First-principles data

We ran HSE06 on Cu₃Ga₃SeS₅ (P31m) and found that its theoretical smallest direct gap is 1.625 eV. When Bi₂LiK₂Rb₃ (R3̄m) is calculated with TASK, the theoretical smallest direct gap is 2.186 eV.